DFT results

[MACE-MPA-0 (machine-learned potential)] CuInTe2 (I-42d), (110) surface, 4.4 Å film: specific surface energy = 0.26 J/m2